DFT results

We ran hybrid DFT (HSE06) on the (100) SSe₄Sr₅ surface in I4/mmm, tetragonal (film 8.7 angstroms in thickness) and found that its electron affinity χ is 1.95 eV.
When MnS₂Sc in P4/mmm, tetragonal is calculated with DFT (LDA), the V/N is 15.6 A^3/atom.
When the (110) CTiV surface in I4̄2d, tetragonal (film 9.7 angstroms in thickness) is calculated with DFT (r2SCAN) (remark: doubtful: the cells may be in different spin or electronic states, so their differences needn't come from the stated change), the density of states N(E) averaged over approximately E_F ± 0.2 eV is 0.829 states/eV per atom.
When zeta-V2O5 in C2/m is calculated with hybrid DFT (HSE06), the calculated largest eigenvalue gap in the neighborhood of the Fermi level is 2.849 eV and the calculated electronic gap between occupied and empty levels is 2.849 eV. Measurements on V2O5 (Pmmn) find a band gap of 2.24 eV (single crystal, semiconducting state).
When the (100) surface of NbWGe2Si2 in C2/m (4.1 Å film) is calculated with SevenNet-l3i5 (machine-learned potential), the surface formation energy is 0.85 J/m².
When Ag substituting for Sn (7-fold site) in Ru3Sn7 in Im-3m (1 in 28) is calculated with hybrid DFT (HSE06) (remark: doubtful), the energy of substitution is 1.81 eV.
We ran hybrid DFT (HSE06) on a Se-on-Ge substitution (Se_Ge) in thortveitite-type Ge₂O₇Sc₂ in C2/m, monoclinic (site fraction 1/8) (remark: doubtful: a label or description may not fit the structure that was computed) and found that its mean dopant–neighbour distance over the 4 closest atoms is 1.894 angstrom.
When a B-on-C substitution (B_C) in CSi₁₁ in P3m1, trigonal (site fraction 1/4) is calculated with DFT (r2SCAN), the density of states N(E) averaged over approximately E_F ± 0.4 eV is 0.077 states/eV per atom.
We ran vdW-DF-C09 on Cd₂SSe₂TeZn₂ in Amm2, orthorhombic and found that its m_h* (harmonic average over directions) is 0.190 m0.
When the (010) Ca₂CuGe₂ surface in C2/m, monoclinic (film 8.6 angstroms in thickness) is calculated with DFT (LDA) (remark: doubtful: it includes the strain energy of another functional's geometry), the surface formation energy is 1.21 J/m².
We ran hybrid DFT (HSE06) on the (100) surface of ScRuPtSn in I-4m2 (4.3 Å film) and found that its work function Φ is 3.59 eV.
When a neutral Y-site vacancy (V_Y) (site 2 of 3) in Se₅SiY₅ in P1̄, triclinic (periodic cell with 33 atoms) is calculated with DFT (r2SCAN), the density of states N(E) averaged over approximately E_F ± 0.4 eV is 0.083 states/eV per atom.
We ran DFT (r2SCAN) on AlCuNiZr in P3̄m1, trigonal and found that its density of states N(E) averaged over approximately E_F ± 0.4 eV is 0.490 states/eV per atom.
We ran PBEsol+U+SOC on Gd substituting for Cd in chalcopyrite CdSnAs2 in I-42d (1 in 8) (remark: doubtful) and found that its total spin moment per cell is 7.077 μ_B, its largest atomic spin magnetic moment is 6.885 μ_B and its max. abs. orbital moment on a single atom is 0.001 μ_B.
When the (101̄0) Al₃AuLa₃Si₂ surface in P6̄2m, hexagonal (film 6.2 angstroms in thickness) is calculated with DFT (r2SCAN), the density of states N(E) averaged over approximately E_F ± 0.2 eV is 0.360 states/eV per atom.
We ran DFT-PBEsol on Ca3HfZr2N6 in C2/m (remark: without LO-TO splitting) and found that its ω_max(Γ) is 609 cm-1.